Calculated properties

The reaction HF(g) → HF(surface, split or whole) on AlN(0001) with 75% of the surface Al atoms terminated by NH2 and 25% by NH3, after adsorption of 1.0 HF/nm² (surface unit cell of 1.00 nm²) was studied in HSE06//r2SCAN+rVV10 (remark: not checked against measurements; the polar slab has an unscreened field), where its mean energy of reaction for building up this coverage from zero equals -1.74 eV.
Within RPBE//r2SCAN+rVV10, the reaction HCl(g) → Cl(surface) + 1/2 H2(g) on Si(111) with a full top-site Cl termination (one Cl per top Si atom) after adsorbing 6.9 Cl per nm² (surface unit cell of 1.15 nm²) (remark: r2SCAN+rVV10 missed its lab check on metals; a rebuilt layer, which a real surface needn't reach) is found to have a mean energy of reaction for building up this coverage from zero of 0.01 eV.
Within RPBE//r2SCAN+rVV10, the reaction NH2(surface) + HBr(g) → Br(surface) + NH3(g) on rearranged NH2/NH-terminated amorphous Si3N4 after replacement of 3.4 NH2/nm² with Br (surface unit cell of 1.16 nm²) (remark: not checked against measurements; a rebuilt layer, which a real surface needn't reach; its edge-sharing tetrahedra may be unusually reactive; one patch of a glass that a learned potential made) is found to have a mean energy of reaction for building up this coverage from zero of -0.36 eV and an avg. reaction energy, initial coverage 2.6 nm⁻², final coverage as stated of -0.42 eV.
The reaction I(g) → I(surface) on I-adsorbed Ir(111) (θ = 5.2 I/nm², initially adsorbate-free surface) (surface unit cell of 0.76 nm²) was studied in RPBE//r2SCAN+rVV10 (remark: r2SCAN+rVV10 missed its lab check), where its mean energy of reaction for building up this coverage from zero equals -2.15 eV.
Within RPBE//r2SCAN+rVV10, the reaction O(surface) + 2 HCl(g) → 2 Cl(surface) + H2O(g) on initially unmodified, bare monoclinic HfO2(-111) in which 1.5 O per square nanometre have each given way to 2 Cl (surface unit cell of 1.31 nm²) (remark: not checked against measurements) is found to have a mean energy of reaction for building up this coverage from zero of -1.24 eV and an avg. reaction energy, initial coverage 0.8 nm⁻², final coverage as stated of -1.14 eV.
The reaction OH(surface) + 1/2 Br2(g) → Br(surface) + 1/2 O2(g) + 1/2 H2(g) on OH-covered anatase TiO2(001) with 4.7 nm⁻² on-top OH, after one-for-one Br-for-OH exchange of 3.1 OH nm⁻² (surface unit cell of 1.28 nm²) was studied in r2SCAN+rVV10 (remark: not checked against measurements), where its mean energy of reaction for building up this coverage from zero equals 1.86 eV.
Within r2SCAN+rVV10, the reaction O(surface) + F2(g) → 2 F(surface) + 1/2 O2(g) on rearranged form of fluorinated monoclinic ZrO2(-111), with F, after replacing 4.5 O per nm² by 2 F each (1.33 nm² cell) (remark: not checked against measurements; a rebuilt layer, which a real surface needn't reach) is found to have a mean energy of reaction for building up this coverage from zero of -4.47 eV.
Within HSE06//r2SCAN+rVV10, the reaction OH(surface) + HF(g) → F(surface) + H2O(g) on hydroxylated α-Al2O3(0001) with 15.3 bridge-bonded OH per nm², in which 0.7 OH per nm² have been substituted by F (surface unit cell of 1.37 nm²) (remark: not checked against measurements) is found to have a mean energy of reaction for building up this coverage from zero of -0.76 eV.